Simulation summary

Formula	Case	Method	Remark	Result
AlN(10-10), with one NH2 on each top Al and one H on each top N	band of the antisymmetric N-H stretch of weakly hydrogen-bonded NH2 bonded to Al (6 modes per cell), 0.9 nm² cell	r2SCAN+rVV10	not checked against measurements	IR intensity per cell from the dynamic dipole normal to the surface 1.8 km/mol
α-cristobalite SiO₂(101) slab bearing 4.9 single silanols (≡Si-OH) per square nanometer of surface	band of the C-C stretch of CH bonded to two C and Ru (mixed with the skeletal bend at Ru bonded to five C and two O; the lower in wavenumber of 2 such; one mode per cell) at the reacting site after the step O-H* + RuCp2 → O-Ru(C5H5)* + CpH, 1.6 nm² cell	r2SCAN+rVV10	not checked against measurements; the product may have lower forms	IR intensity per cell from the dynamic dipole normal to the surface 5.2 km/mol
clean, 2×1-reconstructed (001) face of germanium	band of the rock of SiH3 bonded to Si (2 modes per cell) at the reacting site after the step Si2H6(g) → Si2H5* + H* (at neighbouring atoms of two dimers in one row (bare Ge and bare Ge)), 2.6 nm² cell	rev-vdW-DF2	not checked against measurements; the product may have lower forms	IR intensity per cell from the dynamic dipole normal to the surface 5.3 km/mol
Si(100)-(2×1), with one H on each dimer atom	band of the antisymmetric Hf-Cl stretch of Cl bonded to Hf (2 modes per cell) at the reacting site after the step Si-H* + HfCl4 → Si-HfCl3* + HCl, 1.2 nm² cell	r2SCAN+rVV10	not checked against measurements; this method's intensities are noisy on Si and Ge, and weak ones by twofold or more; the product may have lower forms	IR intensity per cell from the dynamic dipole normal to the surface 0.9 km/mol
clean (110) surface of molybdenum	band of the twist of CH2 bonded to C and S (mixed with the rock of CH3 bonded to C; one mode per cell) at the reacting site after the step EtSH → SEt* + H* (EtSH dissociates at a bond to H), 1.1 nm² cell	PBEsol	not checked against measurements; the product may have lower forms	IR intensity per cell from the dynamic dipole normal to the surface 0.3 km/mol
β-Si3N4(0001) with 6.0 NH2 and 6.0 NH per nm²	band of the bend of NH bonded to two Si (mixed with the wag of NH2 bonded to Si; the lower in wavenumber of 2 such; one mode per cell) at the reacting site after the step N-H* + MoCl5 → N-MoCl4* + HCl, 1.5 nm² cell	r2SCAN+rVV10	not checked against measurements; the product may have lower forms; less sure, as it couples to atoms that were held	IR intensity per cell from the dynamic dipole normal to the surface 1.5 km/mol
stepped 4H-SiC(0001) (bilayer steps, H-covered)	band of the C-H stretch of CH bonded to three Si (2 modes per cell) at the reacting site before the step H* + H* → H2(g) (at two neighbouring atoms of a step's edge (C-H and C-H); with very narrow terraces), 2.6 nm² cell	r2SCAN+rVV10	not checked against measurements	IR intensity per cell from the dynamic dipole normal to the surface 0.1 km/mol
hydroxyl-terminated monoclinic HfO₂(-111) with 2.3 terminal and 2.3 bridged OH per nm²	band of the O-H stretch of hydrogen-bonded OH bonded to two Hf (one mode per cell) at the reacting site before the step O-H* + SiMe3Cl → O-SiMe3* + HCl, 1.3 nm² cell	PBEsol	not checked against measurements; rough, from few k-points	in-plane IR intensity per cell (x + y) 2500 km/mol
hydroxylated α-Al₂O₃(0001) surface with 15.3 bridging OH groups per nm²	band of the Al-O stretch of OH bonded to two Al (mixed with the motion of the slab's own bonds; one mode per cell) at the reacting site after the step O-H* + SiCl4 → O-SiCl3* + HCl, 1.4 nm² cell	rev-vdW-DF2	not checked against measurements; the product may have lower forms; less sure, as it couples to atoms that were held	IR intensity per cell from the dynamic dipole normal to the surface 24 km/mol
clean (0001) surface of ruthenium	band of the rock of CH3 bonded to O (mixed with the up-and-down vibration of H bonded to three Ru; 2 modes per cell) at the reacting site before the step OMe* + H* → MeOH (earlier: MeOH dissociates at a bond to H), 1.0 nm² cell	r2SCAN+rVV10	not checked against measurements	IR intensity per cell from the dynamic dipole normal to the surface 0.0 km/mol
clean Si0.5Ge0.5(001)-2×1	band of the antisymmetric deformation of GeH3 bonded to Si (2 modes per cell) at the reacting site after the step GeH4(g) → GeH3* + H* (at the two atoms of one dimer (bare Si and bare Si)), 2.5 nm² cell	r2SCAN+rVV10	not checked against measurements; this method's intensities are noisy on Si and Ge, and weak ones by twofold or more; the product may have lower forms	IR intensity per cell from the dynamic dipole normal to the surface 2.5 km/mol